Calculated properties

HfZrTiS₆ (Cm) by MS2 (remark: doubtful: it includes the strain energy of another functional's geometry) => energy of mixing from HfZr2S6 and HfTi2S6 in the C2/m structure 8.010 meV/atom